{"formula": "Sr2CaTi3O9", "sg": "P4/mmm", "case": "at 1.5 GPa", "xc": "DFT-PBEsol", "conduction-band effective mass [m₀]": 0.53}
{"formula": "orthorhombic YScTa2Ga4As4", "sg": "C222", "case": "under uniaxial strain of +1% in the [100] direction", "xc": "DFT-PBEsol", "longest Y bond length in the first coordination shell [angstrom]": 3.426, "average lateral strain [%]": -0.144}
{"formula": "tetragonal MnFeNi6", "sg": "P4/mmm", "case": "+1.2% equibiaxial strain in (110)", "xc": "DFT-PBE", "lattice strain perpendicular to the (110) planes [%]": -0.702}
{"formula": "trigonal In4ScSbAs5N", "sg": "P3m1", "xc": "PET-OMat-S (machine-learned potential)", "ΔE_f [eV atom⁻¹]": -0.09}
{"formula": "triclinic Ag2H6SeSO10", "sg": "P1", "case": "fixed Na2H6SeSO10 cell", "xc": "PBE0@PBE", "calculated bandgap energy [eV]": 4.33}
{"formula": "tetragonal Ba6SiGeO10", "sg": "I-42m", "case": "-1% equibiaxial strain in (110)", "xc": "DFT (r2SCAN)", "cell length a [angstrom]": 7.305, "c [angstrom]": 11.34, "D_calc [g cm⁻³]": 5.951, "mean distance to the closest neighbouring atom [angstrom]": 2.130, "shortest Si–neighbor distance in the first coordination shell [angstrom]": 1.643, "longest Si bond length in the first coordination shell [angstrom]": 1.646}
{"formula": "tetragonal LiNaO", "sg": "P4/nmm", "case": "-1.6% equibiaxial strain in (001)", "xc": "PBE0@PBE", "calculated direct band gap [eV]": 5.856}
{"formula": "CoCu", "sg": "Cm", "xc": "MEAM (force field)", "wavenumber of the lowest-lying optical phonon at the Brillouin zone centre (negative if imaginary) [cm⁻¹]": 131.7}
{"formula": "orthorhombic Sr3Ca3Au2Hg2", "sg": "Amm2", "case": "+2% equibiaxial strain in (001)", "xc": "PBE+D3", "remark": "doubtful", "DOS within ~0.2 eV of E_F [states/eV per atom]": 0.580}
{"formula": "tetragonal ZrRuNiSi2", "sg": "I-4m2", "xc": "DFT-PBE", "cell length a [angstrom]": 3.836, "c [angstrom]": 9.988, "D_calc [g cm⁻³]": 6.939, "mean distance to the closest neighbouring atom [angstrom]": 2.457}
{"formula": "orthorhombic TiW2", "sg": "Fmmm", "xc": "DFT-PBEsol", "cell volume per atom [Å3/atom]": 15.7}
{"formula": "cubic Li2MgPb", "sg": "Fm-3m", "case": "fixed Li2CdPb cell", "xc": "DFT (LDA)", "wavenumber of the lowest-lying optical phonon at the Brillouin zone centre (negative if imaginary) [cm⁻¹]": 146.6}
{"formula": "tetragonal NaLaSn2O6", "sg": "I-42m", "xc": "SevenNet-l3i5 (machine-learned potential)", "ΔE_f [eV atom⁻¹]": -2.09}
{"formula": "cubic K2AgLuCl6", "sg": "Fm-3m", "xc": "DFT (LDA)", "calculated direct band gap [eV]": 3.814}
{"formula": "trigonal GeWS2Te2", "sg": "P3m1", "xc": "DFT-PBE", "DOS within ~0.2 eV of E_F [states/eV per atom]": 0.585}
{"formula": "rhombohedral HgMgSeTe", "sg": "R3m", "xc": "DFT-PBE", "C33 [GPa]": 54.15, "C44 [GPa]": 9.63, "Poisson's ratio (Hill)": 0.348, "aggregate compressional wave velocity V_P [km/s]": 3.098, "shear sound speed (polycrystalline) [km/s]": 1.494, "Debye temperature Θ_D from the average sound velocity [K]": 156.6}